Within B2GP-PLYP-D3(BJ)//ωB97X-D3(BJ), the gas-phase dissociation Rh(C5Me5)(cod) → Rh(cod) + C5Me5 (cod: 1,5-cyclooctadiene) (remark: not checked against measurements) is found to have a bond dissociation energy D_0 of 4.46 eV.
Within ωB97M-V//ωB97X-D3(BJ), the gas-phase dissociative ionization e⁻ + GaMe2(SiCl3) → GaMe(SiCl3) + CH3⁺ + 2 e⁻ (remark: not checked against measurements) is found to have an Eth (thermochemical, 0 K) of 12.91 eV.
a (-122) twinning interface in monoclinic HfO2 was studied in r2SCAN meta-GGA (remark: from thin grains and few k-points, so it can be tenths of an eV off; the two grains' band edges are offset, which narrows the gap), where its highest occupied level relative to the bulk valence band maximum equals 0.04 eV and its lowest empty level relative to the bottom of the bulk conduction band equals 0.07 eV.
Within LAK on r2SCAN geometries, an In atom (bonded to 4 O; to 6 O without the defect; 2.52 Å from the defect) at an O vacancy holding one H (charge +1; as H on metal; the missing O was bonded to 3 In and 1 Ga; nearest metals In at 1.9 Å, In at 2.5 Å, In at 2.6 Å, Ga at 2.7 Å and Zn at 3.0 Å) in amorphous multicomponent oxide with In, Ga and Zn cations in a mole ratio of 1:2:1 (remark: such values missed their lab check, which had only other elements; a learned potential made the glass; includes a lasting rearrangement of the glass) is found to have a ¹¹⁵In quadrupole coupling C_Q (eQV_zz/h) of -161 MHz.
Within HSE06 on r2SCAN geometries, an O atom (neighbours Ga at 1.82 Å (which has 4 O), Zn at 1.95 Å (3 O), Zn at 1.99 Å (4 O); 2.47 Å from the defect) at an O vacancy (charge +1; the missing O was bonded to 1 Ga and 3 Zn; nearest metals Zn at 1.4 Å, Zn at 2.1 Å, Zn at 2.2 Å, Ga at 2.3 Å and Zn at 3.4 Å) in amorphous oxide of Ga and Zn in the atomic ratio 1:5 (remark: a learned potential made the glass; this form is never the stable one in HSE06) is found to have a s-orbital spin population in the atom's PAW sphere of 0.004 electrons and an on-site p spin magnetisation within the PAW radius of 0.036 electrons.
The reaction Hhfac → hfac* + H* (by O-H scission, opening one of the surface's Si-N bonds; Hhfac = hexafluoroacetylacetone (enol)) on a-Si3N4 slab terminated by NH2 (4.3 nm⁻²) and NH (4.3 nm⁻²) (lateral cell area 1.16 nm², under 10 Pa of gas) was studied in transition-state theory on rev-vdW-DF2//r2SCAN+rVV10 (remark: this method missed its lab check on sticking probabilities; its edge-sharing tetrahedra may be unusually reactive; one patch of a glass that a learned potential made; the product can fall back, so it assumes a further step that takes 1 s; the slab has a lower form; with estimated vibrations), where its log10(r_net / s⁻¹) per site at 150 °C, competing reactions neglected equals -6.8, its log10(r_net / s⁻¹) per site at 250 °C, competing reactions neglected equals -8.2, its log10(r_net / s⁻¹) per site at 350 °C, competing reactions neglected equals -9.1 and its log10(r_net / s⁻¹) per site at 450 °C, competing reactions neglected equals -9.7.
Within harmonic transition-state theory on RPBE//rev-vdW-DF2, the decomposition of adsorbed Rh(CH3CH(CH2)CH3)F2 to adsorbed RhF2 and CH3CH(CH2)CH3 species on the Al/Rh-terminated (110) surface of RhAl (remark: no saddle, as the path falls straight to the products) is found to have a log10 of the forward rate constant in s⁻¹ at 200 °C of -1.5, a log10 of the forward rate constant in s⁻¹ at 300 °C of 0.9, a log10 of the forward rate constant in s⁻¹ at 400 °C of 2.6 and a log10 of the backward rate constant in site⁻¹ s⁻¹ at 300 °C and unit coverages of 4.8.
Within r2SCAN+rVV10, MeSO3H adsorbed on TiN(111), with a full layer of O in the places of the next N (coverage 1.08 per nm², reacted: split into CH3SO3 (on Ti) and H (on O), 1 O-H bond opened) (remark: not checked against measurements; an idealized termination; other products may be lower) is found to have a reaction energy for chemisorption from the gas, with reaction at the surface (negative = exothermic) of -1.65 eV.
the reaction of [Sn(H2O)5]²⁺ with C3H3N2⁻ in water to give [Sn(C3H4N2)(OH)(H2O)]⁺ and 3 H2O (ligand, in any protonation state: imidazole) was studied in ωB97M-V/SMD//B3LYP-D4 with 12 explicit outer waters (remark: this method missed its lab check; the method's mean absolute error on like measurements is 1.8 log units), where its log10 of the stability constant at 25 °C equals 15.3 and its ΔG° of reaction at 25 °C equals -87.2 kJ/mol.
The reaction ethanedithiol → C2H5S2* + H* (by S-H scission, opening one of the surface's Si-O bonds; ethanedithiol = 1,2-ethanedithiol) on amorphous SiO2 surface bearing 4.1 OH groups per nm² (surface cell area 1.45 nm²) was studied in r2SCAN+rVV10 (remark: one patch of a glass that a learned potential made; the slab has a lower form), where its d_H-O (new bond, product state) equals 0.97 Å and its d_S-Si (new bond, product state) equals 2.11 Å.
two-step thermal ALD of Mo on Mo(110) (first CpMo(CO)2(NO), then O2) (doses: 10 Pa for 2 s then 100 Pa for 10 s, with 5 s purges) was studied in a mean-field microkinetic model on optB88-vdW//rev-vdW-DF2 (worse than guessing on published processes) (remark: this model missed its lab check; the model has no sink for the precursor's carbon, so any that stays limits growth; saturation is unsure, as dense layers rebuild the surface; no growth of Mo, with solid MoO2 favoured; that may be false, as this functional puts deposition too far uphill), where its net areal density of Mo atoms added per cycle at 100 °C equals 0.00 atoms/nm² and its net areal density of Mo atoms added per cycle at 200 °C equals 0.00 atoms/nm².
Within r2SCAN+rVV10//rev-vdW-DF2, a layer of adsorbed H atoms on Si-terminated ZrSi2(021) (c < a < b setting) (supercell area of 0.92 nm²) (remark: not checked against measurements) is found to have an average formation energy per adsorbate with respect to H2 gas, 1.1 adsorbates/nm² of -0.66 eV, an average formation energy per adsorbate with respect to H2 gas, 4.4 adsorbates/nm² of -0.48 eV, an average formation energy per adsorbate with respect to H2 gas, 6.6 adsorbates/nm² of -0.36 eV, an average formation energy per adsorbate with respect to H2 gas, 8.7 adsorbates/nm² of -0.29 eV, an average formation energy per adsorbate with respect to H2 gas, 13.1 adsorbates/nm² of -0.24 eV and an average formation energy per adsorbate with respect to H2 gas, 17.5 adsorbates/nm² of -0.18 eV.
Within r2SCAN+rVV10, the reaction C3H9Si* + H2 → C3H10Si + H* at a full inhibitor layer of (dimethylamino)trimethylsilane (bound by SiMe3(NMe2) + H* → SiC3H9* + C2H7N; 2.7 per nm²) on amorphous WO3, OH coverage 4.1 nm⁻² (native WOx model) (surface cell area 1.46 nm²) (remark: one patch of a glass that a learned potential made) is found to have a d_H-O (new bond, product state) of 0.97 Å.
Within rev-vdW-DF2, (SH)_Se in free-standing monolayer 2H-MoSe2 (remark: a lower bound, as the guest's own compounds aren't counted; not checked against measurements) is found to have a formation energy when neutral (Mo-rich, with S from α-S and H from H2 gas) of -0.02 eV and a formation energy when neutral (Se-rich, with S from α-S and H from H2 gas) of 0.90 eV.
Within r2SCAN+rVV10, a surface Cu atom (bonded to 9 Cu, and to F of the adsorbate; level with the adsorbate-free surface's top heavy atom; one of 6 alike) beside reacted NF3 (split into FN (on Cu) and 2 × F (on Cu)) on adsorbate-free Cu(111) (coverage 1.14 × 10¹⁴ cm⁻²) (remark: other products may be lower) is found to have a minimum Cu–Cu bond length of 2.46 Å, a longest Cu–Cu bond of 2.62 Å and a d(Cu–F_ads) of 2.03 Å.
a Si dangling bond back-bonded to three O atoms near the interface of SiO2 on Si0.75Ge0.25(001) strained to Si (3.6 Å into the amorphous SiO2 from interface 2, total charge 0, reaction: Si-H + H2O → Si-OH + H2) was studied in HISS (remark: one path at one site in one model; an end point may not be fully relaxed; the products have a lower arrangement; not checked against measurements), where its reverse reaction barrier equals 2.12 eV.
Within LAK on r2SCAN geometries, a Zn atom (bonded to 4 O at 1.93 to 2.02 Å) in amorphous multicomponent oxide with In, Ga and Zn cations in a mole ratio of 1:3:6 (quenched sample no. 4, free of defects) (remark: such values missed their lab check; a learned potential made the glass) is found to have a ⁶⁷Zn NMR quadrupolar coupling parameter C_Q of 20.3 MHz.
An O atom (bonded to 3 In and 1 Zn; 3.58 Å from the defect) at an O vacancy holding one H (charge -1; as H on metal; the missing O was bonded to 2 In and 2 Zn; nearest metals Ga at 1.6 Å, In at 1.6 Å, Zn at 2.1 Å, Ga at 3.2 Å and Zn at 3.4 Å) in amorphous multicomponent oxide with In, Ga and Zn cations in a mole ratio of 3:1:1 was studied in LAK on r2SCAN geometries (remark: such values missed their lab check; a learned potential made the glass; it may ionize in a larger cell; metals trap two of the electrons, and in HSE06 such forms are almost never as stable as charge +1), where its ¹⁷O quadrupole coupling C_Q (eQV_zz/h) equals 1.90 MHz.
Within HSE06 on r2SCAN+rVV10 geometries, GaN, layered hexagonal, buckling suppressed by constraint, cation-site dopants Ca (4.17%) and Ti (4.17%) (0 GPa, Ga44Ca2Ti2N48 quasirandom supercell, single configuration) (remark: not checked against measurements) is found to have a valence-band maximum relative to that of the wurtzite phase, aligned at the anions of 0.54 eV and a lowest unoccupied level relative to that of the wurtzite phase, aligned at the anions of -0.01 eV.
Within ωB97M-V/C-PCM//B3LYP-D4, the aqueous cleavage of the In-O bond of In(OH)2(H2O)-OIn(OH)2(H2O) (a cluster model of In2O3) by NH2OH (by its O) (3 further explicit waters, etchant at 1 mol/L, a path on which the metal first binds the new group) (remark: this method missed its lab check; includes the metal's uptake of water; the metal may hold too few waters; forms with a further bridge, which can be much lower, were left out) is found to have a ΔG(separated reactants → reactant complex) at 25 °C of -38.4 kJ/mol, a ΔG_TS1 relative to the sum of the isolated reactants (In–O bond making, T = 25 °C) of -12.6 kJ/mol, a Gibbs free energy of the first intermediate (bond intact, new non-water ligand on the metal) relative to the separated reactants at 25 °C of -56.3 kJ/mol, a Gibbs free energy of the second intermediate (bond intact, new non-water ligand on the metal) relative to the separated reactants at 25 °C of -61.6 kJ/mol, a ΔG(TS3, In–O cleavage) vs. separated reactants at 25 °C of -25.2 kJ/mol and a ΔGPC relative to isolated reactants (T = 25 °C) of -25.3 kJ/mol.
Within HSE06 hybrid DFT, La-doped wurtzite GaN with La on 8.33% of cation sites (fully relaxed, single Ga44La4N48 SQS, single domain) (remark: the same calculation in r2SCAN+rVV10 missed its lab check) is found to have a d33 of 3.9 pm/V, a d31 of -2.0 pm/V, a d15 of -4.1 pm/V and a substrate-clamped piezoelectric response d33,f along c of 2.69 pm/V.
Zr-site Zn in triclinic ordered Hf0.5Zr0.5O2 (P-1) (atomically ordered alloy) was studied in DD-RSH-CAM (remark: this charge state isn't settled), where its r_min(Zn–O), charge state q = +4 equals 1.90 Å, its Δr(Zn) from the lattice site, q = +4 equals 0.88 Å, its r_min(Zn–O), charge state q = +2 equals 1.95 Å, its Δr(Zn) from the lattice site, q = +2 equals 0.81 Å, its r_min(Zn–O), charge state q = +1 equals 2.00 Å and its Δr(Zn) from the lattice site, q = +1 equals 0.55 Å.
Within r2SCAN meta-GGA, an In atom (bonded to 5 O at 2.11 to 2.18 Å) in amorphous multicomponent oxide with In, Ga and Zn cations in a mole ratio of 2:2:1 (quenched sample no. 8, free of defects) (remark: such values missed their lab check, which had only other elements; a learned potential made the glass) is found to have a ¹¹⁵In quadrupole coupling C_Q (eQV_zz/h) of -108 MHz and a ηQ of 0.74.
the InCl3···HI precursor complex on the gas-phase protolysis pathway to InCl2I + HCl (spin multiplicity 1) was studied in ωB97X-D3(BJ), where its H–Cl distance (bond formed in the reaction) equals 3.15 Å and its Mayer bond order of the H–Cl bond formed in the reaction equals 0.00.
SiH2Cl2 adsorbed on Cl/Si0.5Ge0.5(100)-(2×1) (two Cl per dimer, one on each atom) (surface cell area 1.22 nm²) was studied in r2SCAN+rVV10 (remark: not checked against measurements; one random arrangement of the alloy), where its adsorption energy for molecular (undissociated) adsorption, negative if favourable equals -0.25 eV.
An Al atom (bonded to 3 Cl, and to 3 O of the surface) of intact adsorbed AlCl3 on hydroxylated MgO(111) surface with 13.1 bridging OH groups per nm² (coverage 1.09 × 10¹⁴ cm⁻²) was studied in HSE06 ΔSCF on r2SCAN+rVV10 geometries (remark: its lab check passed, but had no case like this; its calibration, in a metal, may not carry over), where its aluminum 2p3/2 ionisation energy referred to the adsorbate-free surface's vacuum level after calibration against a single measured line equals 77.15 eV.
Within HSE06 on r2SCAN geometries, an In atom (bonded to 6 O; 2.82 Å from the defect) at an O vacancy holding two H (charge +2; as one H on metal and a hydroxyl; the missing O was bonded to 3 In and 1 Zn; nearest metals In at 2.0 Å, Zn at 2.1 Å, In at 2.3 Å, In at 2.7 Å and Ga at 3.1 Å) in amorphous multicomponent oxide with In, Ga and Zn cations in a mole ratio of 4:2:3 (remark: such values missed their lab check, which had only other elements; a learned potential made the glass) is found to have a ¹¹⁵In quadrupole coupling C_Q (eQV_zz/h) of -160 MHz.
F bound to a monovacancy in cubic W (Im-3m) (vacancies in thermal equilibrium, F2 partial pressure of 1 bar, neglecting compound formation) was studied in r2SCAN meta-GGA (remark: not checked against measurements), where its log₁₀ ceq (dissolved F atoms per host atom, T = 100 °C) equals -33.3, its log₁₀ ceq (dissolved F atoms per host atom, T = 400 °C) equals -19.7 and its log₁₀ ceq (dissolved F atoms per host atom, T = 800 °C) equals -13.4.
adsorbed HF on unpassivated Si(100) with a p(2×2) buckled-dimer reconstruction (coverage 0.85 per nm², reacted: split into F (on Si) and H (on Si), 1 F-H bond opened) was studied in ωB97M-V//r2SCAN+rVV10 (remark: the same calculation in r2SCAN+rVV10 missed its lab check; other products may be lower), where its reaction energy for chemisorption from the gas, with reaction at the surface (negative = exothermic) equals -3.17 eV.
The reaction 1/2 S2(g) → S(surface) on Ni(100) + 16.7 S/nm² (adsorbed on the bare surface) (0.96 nm² supercell) was studied in r2SCAN+rVV10 (remark: this method missed its lab check; a rebuilt layer, which a real surface needn't reach; its electronic state is in doubt), where its average reaction energy from zero to this coverage equals -2.34 eV and its mean reaction energy between 12.5 nm⁻² and this coverage equals -1.77 eV.
Within rev-vdW-DF2, 5-layer MoS2 with AbA CaC AcA CbC BcB stacking (stacking order: bottom → top, anions: uppercase) (remark: not checked against measurements) is found to have an average electrostatic potential at the atoms of layer 2 relative to those of layer 1 (layers numbered from the bottom) of 69.9 mV, an average electrostatic potential at the atoms of layer 3 relative to those of layer 2 (layers numbered from the bottom) of 0.2 mV, an average electrostatic potential at the atoms of layer 4 relative to those of layer 3 (layers numbered from the bottom) of -62.0 mV and an average electrostatic potential at the atoms of layer 5 relative to those of layer 4 (layers numbered from the bottom) of -10.3 mV.
Within r2SCAN-D4//PBE0-D3(BJ), the gas-phase reaction HCHO → HCO + H (remark: not checked against measurements) is found to have an enthalpy change for the reaction at 298 K of 351.9 kJ/mol.